formula, space group, case, theory, remark, hole mass (harmonic mean over directions) [m_e]
sinoite (disilicon dinitride oxide), -, -, RPBE, -, 2.286
yttrium indium nitride YInN2, R-3m, -, LDA, -, 0.612
NaAgSe, P4/nmm, 1 + 1 superlattice, PBEsol+D3(BJ), doubtful: the gap is so narrow that the bands may be inverted, 0.142
Al2In2ScYN6, P3m1, superlattice with 1/1 periodicity, PBEsol, -, 0.693